Mg14GaSn in P4/mmm, no. 123 was studied in r²SCAN, where its 400–700 nm absorption cross section per volume of a sphere in water in the small-particle limit equals 6.7 μm²/μm³ and its 700–1350 nm absorption cross section per volume of a sphere in water in the small-particle limit equals 1.6 μm²/μm³.

Li2PbPaBr8 in P-1 was studied in r2SCAN+rVV10, where its conduction-band effective mass at 9° from [01−1] equals 15 m_0 and its effective mass m_n* for electrons 14° away from the a axis equals 47 m_0.

Sc2CuZn5 in Cmcm, no. 63 was studied in r²SCAN, where its d_NN(Cu–Zn) equals 2.36 angstrom, its d_NN(Zn–Zn) equals 2.45 angstrom and its d_NN(Sc–Zn) equals 2.86 angstrom.

BaHgMnBr4 in P21/m, no. 11 was studied in HSE06, where its maximum magnitude of the atomic-sphere moment μ(Mn) equals 4.39 μ_B.

TaAgAl2 in P4/mmm was studied in r²SCAN, where its worst-axis ρ_0λ equals 21.9 ×10⁻¹⁶ Ω m².

Within r²SCAN, ScCoSi2 in Immm, no. 71 is found to have a principal component of the electric field gradient at the cobalt site of 2.69 ×10²¹ V/m², an EFG asymmetry (Co) of 0.93, a Co NQCC (absolute value) of 27.3 MHz and a highest nuclear quadrupole resonance frequency of cobalt of 5.31 MHz.

Within r2SCAN+rVV10, Cs3Ca2I2Br5 in I4/mmm, no. 139 is found to have a d_NN(Ca–Br) of 2.83 angstrom, a d_NN(Ca–I) of 3.09 angstrom, a d_NN(Cs–I) of 3.81 angstrom and a d_NN(Cs–Br) of 3.82 angstrom.

Within r²SCAN, Ba2Sr2Ca3 in P-1, no. 2 is found to have a mean atomic volume of 52.5 Å³ per atom.

Within r²SCAN, FeCo4Ni7 in P-1, no. 2 is found to have a bulk modulus B_0 of 215 GPa.

Ti4SnC2 in R-3m, no. 166 was studied in r²SCAN, where its perceptual lightness L* equals 71, its CIELAB a* (+ red, − green) equals 5, its CIELAB b* equals -5 and its C* (CIELAB color) equals 7.

Within r2SCAN+rVV10, RbPaCl6 in R-3m is found to have a principal component of the electric field gradient at the rubidium site of 0.69 ×10²¹ V/m², an EFG asymmetry (Rb) of 0.01, a Rb NQCC (absolute value) of 2.24 MHz, a highest nuclear quadrupole resonance frequency of rubidium of 1.12 MHz, a principal component of the electric field gradient at the protactinium site of -2.56 ×10²¹ V/m² and an EFG asymmetry (Pa) of 0.00.

CaSnN2 in I-42d was studied in r²SCAN, where its formation enthalpy equals -0.56 eV per atom.

Within r²SCAN, Co2Sn3 in R-3c, no. 167 is found to have a d ln μ/d ln V of the magnetic moment μ of 3.42 and a bulk modulus of elasticity of 86.1 GPa.

Within r²SCAN, Y2RuGa3 in R-3m, no. 166 is found to have a worst-axis ρ_0λ of 16.5 ×10⁻¹⁶ Ω m².

Within r²SCAN, orthorhombic Ag3Sn is found to have a bare intraband plasma frequency ħω_p of 6.59 eV, a smallest principal value of unscreened ħω_p of 6.17 eV, a Q_LSP (−ε′/ε″) at 633 nm of 0.23, a solar energy absorption of an opaque layer of 30 %, a daylight transmittance of a 10 nm film of 18 % and an interband ε_2 averaged over 800–2500 nm of 25.

CsNi(CN)2Cl in I4/mmm, no. 139 was studied in r²SCAN, where its net magnetization equals 0.00 μ_B/atom.

BaMgAg in Pnma, no. 62 was studied in r²SCAN, where its partial DOS of Ba 5d states at E_F per eV and Ba atom equals 1.17 and its partial DOS of Ag 4d states at E_F per eV and Ag atom equals 0.033.

Ag2Ga3 in C2/c, no. 15 was studied in r²SCAN, where its worst-axis ρ_0λ equals 15.6 ×10⁻¹⁶ Ω m².

Within r²SCAN, Sr2Pd3CuSb4 in P-4m2, no. 115 is found to have an occupation n_4d per Pd atom of 9.4, an occupied Pd 4d band center relative to the Fermi level of -3.35 eV, an occupation n_3d per Cu atom of 9.8, an occupied Cu 3d band center relative to the Fermi level of -2.96 eV, an occupation n_5s per Sb atom of 1.7 and an occupied Sb 5s band center relative to the Fermi level of -9.59 eV.

Na2Rh2US6 in C2/m, no. 12 was studied in r²SCAN, where its electron band mass equals 1.40 m_0.

AgCrZrS4 in Imma, no. 74 was studied in r²SCAN, where its electron DOS mass m_de equals 0.57 m_0, its conduction band effective density of states N_c at 300 K equals 1.1e+19 cm⁻³, its CB1–CB2 separation within the CBM spin channel equals 0.02 eV, its m_h* equals 0.98 m_0, its m*_DOS,h equals 1.3 m_0 and its effective DOS N_v (T = 300 K) equals 3.9e+19 cm⁻³.

BaInSb in Cm, no. 8 was studied in r2SCAN + spin-orbit coupling, where its spin-orbit-induced spin splitting in the valence band equals 49 meV, its magnitude of the conduction-band spin splitting equals 22 meV and its spin-splitting parameter α of the conduction band equals 0.26 eV Å.

Within r²SCAN, LiInW2O8 in C2/c, no. 15 is found to have a bulk modulus B_0 of 101 GPa.

Within r²SCAN, Ta2Ni9Cu in P4/mmm is found to have a formation enthalpy of -0.21 eV per atom.

Within r²SCAN, Ba2NiCuAs2 in P-6m2, no. 187 is found to have a principal component of the electric field gradient at the barium site of -9.93 ×10²¹ V/m², an EFG asymmetry (Ba) of 0.00, a Ba NQCC (absolute value) of 56.7 MHz, a highest nuclear quadrupole resonance frequency of barium of 28.3 MHz, a principal component of the electric field gradient at the copper site of 9.16 ×10²¹ V/m² and an EFG asymmetry (Cu) of 0.00.

KPu2Br6 in P-31m, no. 162 was studied in r2SCAN+rVV10, where its mean atomic volume equals 37.3 Å³ per atom.

Within r2SCAN+U, BaAgFeF7 in Cc, no. 9 is found to have a principal component of the electric field gradient at the iron site of 2.59 ×10²¹ V/m² and an EFG asymmetry (Fe) of 0.07.

Within r2SCAN+U shifted to the HSE06 gap, hexagonal perovskite BaNiO3 is found to have a n_o(589 nm) of 2.41 and a c-axis refractive index at 589 nm of 2.72.

CoNi2 in I4/mmm, no. 139 was studied in r²SCAN, where its Im ε_inter at ħω = 3 eV equals 13 and its Im ε_inter at ħω = 5 eV equals 4.0.

Within r2SCAN+U, Ca2TaWO6 in P21/c, no. 14 is found to have a principal component of the electric field gradient at the calcium site of -2.33 ×10²¹ V/m², an EFG asymmetry (Ca) of 0.34, a Ca NQCC (absolute value) of 2.30 MHz, a highest nuclear quadrupole resonance frequency of calcium of 0.486 MHz, a principal component of the electric field gradient at the tantalum site of -4.75 ×10²¹ V/m² and an EFG asymmetry (Ta) of 0.88.

Within r2SCAN+rVV10 shifted to the HSE06 gap, Cs2NaGdP2 in Ibam, no. 72 is found to have a n(0) of 2.42, an electronic part of the relative permittivity (ε_el) of 5.85, a refractive index at 589 nm of 2.81, a Δn (long-wavelength limit) of 0.171, a birefringence at 589 nm of 0.417 and a direct absorption onset at α = 1 μm⁻¹ of 2.20 eV.

Within r²SCAN, SrMgAl in C2/m, no. 12 is found to have a hyperbolic bandwidth of 0.00 eV and an interband ε_2 averaged over 800–2500 nm of 30.